Computed values

| formula | space group | case | theory | remark | result |
|---|---|---|---|---|---|
| orthorhombic BaCaMgTe3 | Cmcm, #63 | (100) plane strained biaxially by +3% | vdW-DF3-opt2 | - | strain energy E_s 8.472 meV per atom; average in-plane stress (tensile positive) 1.300 GPa |
| orthorhombic InGa2Sb3 | C222, #21 | - | PET-MAD-S 1.6+D3(BJ) (machine-learned potential) | - | volume per atom 30.4 Å³ per atom |
| rhombohedral BaRh2Cu | R-3m, #166 | - | DFT-r2SCAN | - | room-temperature resistivity 58.0 μΩ cm |
| O1-NiO2 | P-3m1, #164 | under uniaxial strain of -0.8% in the [1-100] direction | SevenNet-0+D3(BJ) (machine-learned potential) | - | softest optical mode frequency at q = 0 (negative if unstable) 364.2 cm⁻¹ |
| La2Zn2AsSbO2 | P4mm | - | DFT-r2SCAN | - | formation energy from the elements -2.01 eV per atom |
| ZnPbSn2P3Sb | P1 | +0.5% biaxial strain in the (100) plane | DFT-r2SCAN | - | cell parameter a 5.968 Å; cell length b 6.220 Å; cell length c 6.921 Å; crystal density 5.463 g cm⁻³; average nearest-neighbor distance 2.537 Å; distance from lead to the closest atom in its first coordination shell 2.827 Å |
| VMn3Ga2C2 | P3m1 | - | PBEsol+DMFT | - | largest long-lived d-shell local moment in the paramagnetic state 1.844 Bohr magnetons; largest instantaneous d-shell moment m_inst 2.548 Bohr magnetons |
| orthorhombic LiBaP | Cmcm, #63 | - | DFT-PBEsol | - | volume per atom 24.7 Å³ per atom |
| La2PSe | P4/mmm | - | LDA+SOC | - | electronic density of states near the Fermi level (within about 0.2 eV) 0.376 states/eV per atom; average electron speed at the Fermi level 6.727 10⁵ m/s |
| hexagonal Ta4Cr3 | P6/mmm, #191 | - | PET-OMat-S (machine-learned potential) | - | formation energy from the elements -0.05 eV per atom |
| orthorhombic KLu2F7 | Cmmm, #65 | - | DFT-r2SCAN | - | crystal density 5.398 g cm⁻³; average nearest-neighbor distance 2.244 Å; cell parameter a 6.866 Å; cell length b 11.01 Å; cell length c 4.250 Å; mean separation ⟨d⟩ between lutetium and its 7 closest neighbors 2.178 Å |
| LiZn2ScSe4 | I-42m | - | DFT-r2SCAN | - | calculated E_g 2.55 eV |
| tetragonal YZn5Sb | P4/mmm, #123 | - | sX-LDA | - | calculated E_g 0.00 eV |
| trigonal Ga3NAs2 | P3m1, #156 | - | PET-OMat-S (machine-learned potential) | - | volume per atom 19.6 Å³ per atom |
| monoclinic BaAlSiN3 | P21, #4 | - | r²SCAN+rVV10 | - | calculated minimum direct band gap 3.648 eV |
| hexagonal Al2O3 | P63/mmc, #194 | external pressure of 4 GPa | DFT-r2SCAN | - | volumetric strain -1.622 % |
| orthorhombic IrSbTe | Pmn21, #31 | - | DFT-HSE06 | doubtful | calculated E_g 0.48 eV |
| TiPt4Al | Cmmm | on the lattice of TiCu4Al | DFT-HSE06 | - | softest optical mode frequency at q = 0 (negative if unstable) -95.57 cm⁻¹ |
| rhombohedral In2Ga3Sb5 | R3m, #160 | - | DFT-r2SCAN | - | volume per atom 31.4 Å³ per atom |
| rhombohedral MgPb2Zn2S5 | R3m, #160 | - | GW (G0W0 from PBEsol) | - | calculated E_g 0.85 eV |
| orthorhombic ZrMoN | Pmn21, #31 | lattice parameters set to TiMoN values | HISS | - | electronic density of states near the Fermi level (within about 0.2 eV) 0.369 states/eV per atom |
| monoclinic MgPb2I6 | C2/m, #12 | - | MS0 | doubtful: it includes the strain energy of another functional's geometry | formation energy from the elements -0.89 eV per atom |
| Lu2C3N6 | R-3c | +1.6% uniaxial strain along [1-100], other dimensions held | DFT-HSE06 | - | calculated minimum direct band gap 5.506 eV |
| cubic CrIr3 | Pm-3m, #221 | - | vdW-DF2 | - | formation energy from the elements -0.21 eV per atom |